RhPt4 intermetallic, (110)-cut slab, film thickness ~9 Å, {210}-oriented with respect to the parent cubic axes
functional: PBEsol
work function: 5.39 eV

La2Ni3Pd2Au2 (Fmm2)
functional: HSE12s
density of states within about 0.4 eV of the Fermi level: 0.317 states/eV per atom

cubic MgNbCo2 intermetallic (Fm-3m, no. 225)
functional: SevenNet-0 (machine-learned potential)
remark: without LO-TO splitting
top optical phonon: 324 cm-1

orthorhombic titanium tungsten boride TiWB2 (Amm2, no. 38), (110) surface, 4.4-Å-thick slab
functional: PBEsol
computed band gap: 0.00 eV

cubic AuInSn intermetallic (F-43m, no. 216), (110) surface, 7.0-Å-thick slab
functional: r2SCAN+SOC
remark: doubtful: it includes the strain energy of another functional's geometry
surface energy: 0.62 J/m2

PtPdNi2 intermetallic, (11-20)-cut slab, around 8 angstroms thick, outermost palladium swapped out for cobalt
functional: PBEsol
work function: 4.79 eV

vanadium cadmium iodide VCdI4, neutral vanadium-on-I antisite (next to 1 Cd and 2 V) in a sheet, 36 atoms per supercell, pure elements as reference
functional: WC
remark: doubtful: it includes the strain energy of another functional's geometry
defect formation energy: 5.44 eV

monoclinic Sn3GeSi12 (Cm, no. 8)
functional: r²SCAN
remark: doubtful: the average over energy may be far from the value at the Fermi level itself, and can even change the other way
density of states within about 0.4 eV of the Fermi level: 0.101 states/eV per atom

trigonal Cu8In3Sn intermetallic (P3m1, no. 156), neutral In vacancy (next to 12 Cu and 4 In), simulation box of 36 atoms
functional: r²SCAN
mean outward shift of the defect site's first shell of neighbours: -0.164 Å
largest shift of a host atom: 2.570 Å

Sn4GeTe5 (I4), (100) surface, 14.7 Å film
functional: PBEsol
surface energy: 0.32 J/m2

hexagonal GST-147 (P-3m1, no. 164), Nb substitutional on Sb (site 2 of 2), 1 of 16 replaced
functional: PET-OMat-S (machine-learned potential)
remark: doubtful: it includes the strain energy of another functional's geometry
substitution energy: -0.13 eV

SrCa2ZnN (P4/mmm)
functional: BEEF-vdW
density of states within about 0.4 eV of the Fermi level: 0.699 states/eV per atom

MgHfBi (I4/mmm), Cd substituting for Mg, 10% Cd
functional: v2-sregTM
density of states within about 0.4 eV of the Fermi level: 0.455 states/eV per atom

Pu2ZnPd3 (R-3m)
functional: HSE06
computed band gap: 0.00 eV

GeSiC (I-4m2)
functional: PET-OMat-S (machine-learned potential)
volume: 14.2 Å³/atom

D024 TiPt3 (P63/mmc), Na substituting for Ti (site 2 of 2), 1 in 8
functional: r²SCAN
substitution energy: 2.42 eV

orthorhombic zirconium palladium silicide ZrPd2Si2 (Cmc21, no. 36)
functional: rev-vdW-DF2
density of states within about 0.4 eV of the Fermi level: 0.407 states/eV per atom

tetragonal Fe3Ir intermetallic (P4/mmm, no. 123), Pt substitutional on Ir, 1 of 8 replaced
functional: r²SCAN
substitution energy: -0.07 eV

tetragonal Ta5Fe intermetallic (P4/mmm, no. 123), (110) surface, 6.7-Å-thick slab
functional: HSE06
density of states within about 0.2 eV of the Fermi level: 0.582 states/eV per atom
spin polarisation near the Fermi level: -24.45 %
largest spin moment on one atom: 2.746 μB

tetragonal ScZrRuAg intermetallic (P4mm, no. 99)
functional: r2SCAN+D3(BJ)
energy of formation: -0.44 eV/atom

monoclinic In3Ga3PAs5 (Pm, no. 6), neutral Ga vacancy (site 1 of 3), 24 atoms per supercell, pure elements as reference
functional: PET-OMat-S (machine-learned potential)
defect formation energy: 3.06 eV

PtNi3Si4 (P21/m), (001) surface, 11.3 Å film
functional: HSE06
computed band gap: 0.00 eV

rhombohedral scandium indium gallium nitride ScIn2Ga2N5 (R3m, no. 160)
functional: HSE06
computed widest gap near the Fermi level: 1.621 eV
computed gap between filled and empty levels: 1.621 eV

In2Ga2PAs3 (Pm)
functional: r²SCAN
lattice constant a: 7.176 Å
lattice constant b: 4.108 Å
lattice constant c: 13.68 Å